rev-vdW-DF2 predicts that the surface reaction MoO2Cl2_ads → MoOCl2_ads + O_ads on Mo(321) with 10.8 × 10¹⁴ cm⁻² of preadsorbed H (1.11 nm² surface supercell) (remark: the layer rearranges into a higher form than its reference, and a lower one may exist) has a Mo-O distance in the transition state (breaking bond) of 2.44 Å, a magnitude of the transition state's imaginary frequency (rigid slab) of 128 cm-1, a net Bader charge on the adsorbate in the transition state of -2.31 e and a zero-point correction to the forward barrier of -0.03 eV.